First-principles data

At the r2SCAN level, NbTi2AlB (P4/mmm) (with the lattice vectors of HfTi2AlB) shows an average nearest-neighbor distance ⟨d_NN⟩ of 2.342 Å and a mean bond length between the Nb site and its 2 nearest neighbours of 2.246 Å.
According to HSE06, Cd3PbTe4 (Pmm2) (on the lattice of Cd3HgTe4) has an average nearest-neighbor distance ⟨d_NN⟩ of 2.808 Å and a mean bond length between the Pb site and its 4 nearest neighbours of 3.054 Å.